Simulation summary

At the DFT-PBEsol level, Al3Ge2Mg3Pt (P-62m) (remark: without LO-TO splitting) shows a highest optical phonon frequency at Γ of 341 cm⁻¹.

According to MACE-MPA-0 (machine-learned potential), neutral B_{i} in Ir3Mn (I4/mmm) (32-atom host supercell, Ir-rich regime) has an E_f of 0.69 eV.